Simulation summary

Al₂SeSBrCl (space group Pm), 2:2 superlattice | PET-OMAD-S+D3(BJ) (machine-learned potential) | formation energy: -1.2 eV/atom
CuNiAlB₂ (space group Cmmm), 1:1 superlattice | DFT (PBEsol) | formation energy: 0.0 eV/atom
LaAuInGa2 (space group Imm2) | r2SCAN+SOC (remark: doubtful: it includes the strain energy of another functional's geometry) | formation energy: -0.7 eV/atom
Y₂MnRh₂ (space group Immm) | DFT (r2SCAN) | formation energy: -0.7 eV/atom